transition-state theory on rev-vdW-DF2//r2SCAN+rVV10 run on amorphous HfO2 with 6.7 OH/nm², reaction [C5H7O2]* + HfI4 → I* + [C5H7O2]HfI3* at a full inhibitor layer of acetylacetone (enol) (bound by Hacac + OH* → C5H7O2* + H2O; 3.3 per nm²), less one molecule per cell,, 1.19 nm² cell, gas at 10 Pa (remark: not checked against measurements; from a constrained structure, not a true saddle; one patch of a glass that a learned potential made; the constraint may raise the top; with estimated vibrations) finished: common logarithm of the forward reaction rate coefficient (per second, from the adsorbed state) at 250 °C = -5.1
transition-state theory on HSE06-D3(BJ)//r2SCAN+rVV10 run on amorphous SiO2 with 4.1 OH/nm², reaction [C2H3O2]* + Ru(chd)(CO)3 → [C2H3O2]Ru(chd)(CO)2* + CO (Ru(chd)(CO)3 = tricarbonyl(1,3-cyclohexadiene)ruthenium) at a full inhibitor layer of acetic acid (bound by AcOH + OH* → C2H3O2* + H2O; 3.4 per nm²), less one molecule per cell,, 1.45 nm² cell, gas at 10 Pa (remark: not checked against measurements; from a constrained structure, not a true saddle; one patch of a glass that a learned potential made; the slab has a lower form; with estimated vibrations) finished: common logarithm of the forward reaction rate coefficient (per second, from the adsorbed state) at 250 °C = -3.2
transition-state theory on rev-vdW-DF2//r2SCAN+rVV10 run on amorphous Si3N4 surface with 4.3 NH2 nm⁻² and 4.3 NH nm⁻², reaction N-H* + Ti(NMe2)4 → N-Ti(NMe2)3* + HNMe2 (Ti(NMe2)4 = tetrakis(dimethylamido)titanium) at a full inhibitor layer of acetylacetone (enol) (bound by Hacac + NH2* → C5H7O2* + NH3; 3.4 per nm²), 1.16 nm² cell, gas at 10 Pa (remark: not checked against measurements; from a constrained structure, not a true saddle; its edge-sharing tetrahedra may be unusually reactive; one patch of a glass that a learned potential made; the slab has a lower form; with estimated vibrations) finished: common logarithm of the forward reaction rate coefficient (per second, from the adsorbed state) at 250 °C = -58.2
transition-state theory on rev-vdW-DF2//r2SCAN+rVV10 run on bare Cu(111), reaction RuO4 → RuO4* (between the inhibitors) at a full inhibitor layer of butylamine (bound by BuNH2 → C4H10N* + ½ H2; 6.1 per nm²), 1.48 nm² cell, gas at 10 Pa (remark: not checked against measurements; from a constrained structure, not a true saddle; the adsorbed precursor is ionized, so this holds only at about one per cell; the top may be a constrained point on the way into the layer; with estimated vibrations) finished: common logarithm of the forward reaction rate coefficient (per second, from the adsorbed state) at 250 °C = -5.5